1. gas-phase dissociative electron attachment e⁻ + GaMe(OiPr) → GaMe + OiPr⁻: PBE0-D3(BJ)//ωB97X-D3(BJ) (remark: not checked against measurements) thermochemical threshold Eth(0 K) 0.68 eV
2. process WF6(g) + e⁻ → WF5(g) + F⁺(g) + 2e⁻: CCSD(T)//ωB97X-D3(BJ) (remark: not checked against measurements; some of this molecule's thresholds have a large triples correction) thermochemical threshold Eth(0 K) 22.34 eV
3. gas-phase DEA reaction NbI5 + e⁻ → NbI4⁻ + I: B2GP-PLYP-D3(BJ)//ωB97X-D3(BJ) (remark: not checked against measurements) thermochemical threshold Eth(0 K) -0.98 eV
4. the gas-phase dissociative electron attachment e⁻ + SiH2F → SiHF⁻ + H: CCSD(T)//ωB97X-D3(BJ) (remark: not checked against measurements) thermochemical threshold Eth(0 K) 1.77 eV
5. gas-phase ion-pair formation e⁻ + Nb(NMe2) → Nb⁺ + NMe2⁻ + e⁻: ωB97M-V//ωB97X-D3(BJ) (remark: not checked against measurements; unsure, as CCSD(T) disagrees; an atom's spin-orbit lowering may be too small) thermochemical threshold Eth(0 K) 9.47 eV
6. the gas-phase dissociative electron attachment e⁻ + Zr(OtBu)4 → Zr(OtBu)3 + OtBu⁻: B2GP-PLYP-D3(BJ)//ωB97X-D3(BJ) (remark: not checked against measurements) thermochemical threshold Eth(0 K) 3.33 eV
7. gas-phase dissociative electron attachment e⁻ + n-C4F9 → CF3CF2CF2CF + F⁻, parent molecule: nonafluorobutyl radical: r2SCAN-D4//ωB97X-D3(BJ) (remark: not checked against measurements) thermochemical threshold Eth(0 K) 1.82 eV
8. gas-phase dissociative electron attachment e⁻ + AlMe2(NHtBu) → AlMe(NHtBu) + CH3⁻: r2SCAN-D4//ωB97X-D3(BJ) (remark: not checked against measurements) thermochemical threshold Eth(0 K) 3.38 eV
9. gas-phase dissociative electron attachment e⁻ + 1,3,5-C6H3F3 → C6H2F3 (SMILES Fc1[c]c(F)cc(F)c1) + H⁻, parent molecule: 1,3,5-trifluorobenzene: r2SCAN-D4//ωB97X-D3(BJ) (remark: not checked against measurements) thermochemical threshold Eth(0 K) 4.17 eV
10. the gas-phase dissociative electron attachment e⁻ + SbCl2Br → SbCl2 + Br⁻: CCSD(T)//ωB97X-D3(BJ) (remark: not checked against measurements) thermochemical threshold Eth(0 K) -0.49 eV
11. gas-phase dissociative electron attachment e⁻ + As(vinyl)3 → As(vinyl)2⁻ + C2H3: ωB97M-V//ωB97X-D3(BJ) (remark: not checked against measurements) thermochemical threshold Eth(0 K) 1.60 eV
12. Br⁻ + C2H5⁺ ion-pair channel of gas-phase C2H5Br under electron impact, parent molecule: bromoethane: r2SCAN-D4//ωB97X-D3(BJ) (remark: not checked against measurements) thermochemical threshold Eth(0 K) 7.78 eV
13. IrH⁺ + F + 2e⁻ channel in electron ionization of gaseous IrHF: B2GP-PLYP-D3(BJ)//ωB97X-D3(BJ) (remark: not checked against measurements; a ground state's spin is unsure) thermochemical threshold Eth(0 K) 12.68 eV
14. the gas-phase dissociative electron attachment e⁻ + CoH(CO)4 → Co(CO)4 + H⁻: B2GP-PLYP-D3(BJ)//ωB97X-D3(BJ) (remark: not checked against measurements; the double hybrid and the other functionals disagree; spin-contaminated) thermochemical threshold Eth(0 K) 3.46 eV
15. the gas-phase dissociative ionization e⁻ + PtCl(CO)2 → PtCl(CO)⁺ + CO + 2 e⁻: r2SCAN-D4//ωB97X-D3(BJ) (remark: not checked against measurements) thermochemical threshold Eth(0 K) 11.23 eV
16. process AsOF(g) + e⁻ → AsO(g) + F⁺(g) + 2e⁻: PBE0-D3(BJ)//ωB97X-D3(BJ) (remark: not checked against measurements) thermochemical threshold Eth(0 K) 22.16 eV
17. gas-phase ion-pair formation e⁻ + PH(NMe2) → P(NMe2)⁺ + H⁻ + e⁻: ωB97M-V//ωB97X-D3(BJ) (remark: not checked against measurements) thermochemical threshold Eth(0 K) 9.21 eV
18. the gas-phase dissociative ionization e⁻ + MoHF4 → MoHF3 + F⁺ + 2 e⁻: r2SCAN-D4//ωB97X-D3(BJ) (remark: not checked against measurements) thermochemical threshold Eth(0 K) 21.63 eV
19. gas-phase dissociative electron attachment e⁻ + SbMe2 → SbMe⁻ + CH3: r2SCAN-D4//ωB97X-D3(BJ) (remark: not checked against measurements) thermochemical threshold Eth(0 K) 1.15 eV
20. gas-phase ion-pair formation e⁻ + Si(NMe2)2(OH) → Si(NMe2)2⁺ + OH⁻ + e⁻: ωB97M-V//ωB97X-D3(BJ) (remark: not checked against measurements) thermochemical threshold Eth(0 K) 9.17 eV
21. the gas-phase dissociative ionization e⁻ + ZrCpH2 → ZrCpH + H⁺ + 2 e⁻: PBE0-D3(BJ)//ωB97X-D3(BJ) (remark: not checked against measurements) thermochemical threshold Eth(0 K) 16.47 eV
22. gas-phase DEA channel RhO(OH) + e⁻ → RhO⁻ + OH: CCSD(T)//ωB97X-D3(BJ) (remark: not checked against measurements; some of this molecule's thresholds have a large triples correction; spin-contaminated) thermochemical threshold Eth(0 K) 1.68 eV
23. process ScOCl(g) + e⁻ → ScO(g) + Cl⁺(g) + 2e⁻: CCSD(T)//ωB97X-D3(BJ) (remark: not checked against measurements) thermochemical threshold Eth(0 K) 17.65 eV
24. the gas-phase dissociative electron attachment e⁻ + WCp(NO) → W(NO)⁻ + Cp: B2GP-PLYP-D3(BJ)//ωB97X-D3(BJ) (remark: not checked against measurements; a ground state's spin is unsure) thermochemical threshold Eth(0 K) 2.74 eV